Compound & System & Method & Remark & Result \\
\hline
polar orthorhombic (Pca21) HfO$_{2}$ & (111) film, +3% biaxial strain, lowest-barrier unconstrained switching path found, 32 f.u. & DFT (LDA) & not checked against measurements & switching barrier E$_{b}$ 26.5 meV per formula unit \\
a free-standing (011) film of 8 cation layers cut from polar orthorhombic (Pca21) ZrO2 & polar axis c, with 1 HF taken up on each face per 38 Å² cell & r²SCAN+rVV10 & not checked against measurements; includes the effect of the field from its faces' net charge; it may have no barrier to the lower form; only metastable & surface excess energy per unit area relative to the parent crystal and gaseous HF at 0 K, averaged over both sides 0.853 J/m^2; relative energy (references: bulk monoclinic P21/c and free HF, 0 K) 286.4 meV per cation; relative energy (vs. this slab's lowest-energy structure found) 40 meV per cation \\